First-principles data

When the reaction imidazole* → imidazole at a full inhibitor layer of imidazole (bound by imidazole + OH* → C3H3N2* + H2O; 3.3 per nm²) on amorphous HfO2 with 6.7 OH per nm² (1.19 nm² cell) is calculated with transition-state theory on rev-vdW-DF2//r2SCAN+rVV10 (remark: r2SCAN+rVV10 missed its lab check on layers' densities and losses; no saddle was found; one patch of a glass that a learned potential made; the loss may only thin the layer; with estimated vibrations), the log10 of the net rate per site in s⁻¹, ignoring competing reactions (150 °C) is -2.6, the log10 of the net rate per site in s⁻¹, ignoring competing reactions (250 °C) is 1.3, the log10 of the net rate per site in s⁻¹, ignoring competing reactions (350 °C) is 4.0 and the log10 of the net rate per site in s⁻¹, ignoring competing reactions (450 °C) is 5.9.
When the reaction O-H* + Ir(MeCp)(chd) → O-Ir(MeCp)(chd·H)* (Ir(MeCp)(chd) = (1,3-cyclohexadiene)(methylcyclopentadienyl)iridium) at a full inhibitor layer of (dimethylamino)trimethylsilane (bound by SiMe3(NMe2) + H* → SiC3H9* + C2H7N; 0.7 per nm²) on methylated a-SiO2 (SiOCH model) with 2.8 Si-CH3 and 1.4 OH per nm² (at a gas pressure of 10 Pa, in a 1.45 nm² simulation cell) is calculated with transition-state theory on optB88-vdW//r2SCAN+rVV10 (remark: not checked against measurements; one patch of a glass that a learned potential made; the product can fall back, so it assumes a further step that takes 1 s; the slab may have a lower form; with estimated vibrations), the log10 of the net rate per site in s⁻¹, ignoring competing reactions (150 °C) is -14.4, the log10 of the net rate per site in s⁻¹, ignoring competing reactions (250 °C) is -13.4 and the log10 of the net rate per site in s⁻¹, ignoring competing reactions (350 °C) is -13.7.
When the reaction Co(CO)3(NO) → O* + C3CoNO3* at a full inhibitor layer of aniline (bound by aniline → C6H6N* + ½ H2; 4.5 per nm²), less one molecule per cell, on clean TiN (100) facet (at a gas pressure of 10 Pa, in a 1.78 nm² simulation cell) is calculated with transition-state theory on r2SCAN+rVV10 (remark: not checked against measurements; from a constrained structure, not a true saddle; the top may be a constrained point on the way into the layer; with estimated vibrations), the log10 of the net rate per site in s⁻¹, ignoring competing reactions (150 °C) is 1.8, the log10 of the net rate per site in s⁻¹, ignoring competing reactions (250 °C) is 1.1 and the log10 of the net rate per site in s⁻¹, ignoring competing reactions (350 °C) is 0.4.
We ran transition-state theory on optB88-vdW//r2SCAN+rVV10 on the reaction [C4H9S]* + HfCp2Me2 → Me* + [C4H9S]Hf(C5H5)2Me (HfCp2Me2 = bis(cyclopentadienyl)dimethylhafnium) at a full inhibitor layer of butanethiol (bound by BuSH → C4H9S* + ½ H2; 6.1 per nm²) on bare tungsten(110) (at a gas pressure of 10 Pa, in a 1.48 nm² simulation cell) (remark: not checked against measurements; from a constrained structure, not a true saddle; the final products' energy is unknown; with estimated vibrations) and found that its log10 of the net rate per site in s⁻¹, ignoring competing reactions (150 °C) is -101.7, its log10 of the net rate per site in s⁻¹, ignoring competing reactions (250 °C) is -83.1 and its log10 of the net rate per site in s⁻¹, ignoring competing reactions (350 °C) is -70.3.
When the reaction HfCl4 → HfCl3* + Cl* at a full inhibitor layer of 1,3-diisopropylimidazol-2-ylidene (bound by IiPr → C9H15N2* + ½ H2; 1.9 per nm²), less one molecule per cell, on bare ruthenium(0001) (at a gas pressure of 10 Pa, in a 1.57 nm² simulation cell) is calculated with transition-state theory on r2SCAN+rVV10 (remark: not checked against measurements; the product can fall back, so it assumes a further step that takes 1 s; with estimated vibrations), the log10 of the net rate per site in s⁻¹, ignoring competing reactions (150 °C) is -0.3, the log10 of the net rate per site in s⁻¹, ignoring competing reactions (250 °C) is -0.1 and the log10 of the net rate per site in s⁻¹, ignoring competing reactions (350 °C) is 0.0.